r2SCAN+rVV10 run on Cs3AuF6 (I4/m) finished: net magnetization = 0.00 μ_B/atom
r2SCAN+U run on Li5Fe3Si2O10 (C2) (remark: the magnetic order is undecided) finished: net magnetization = 0.00 μ_B/atom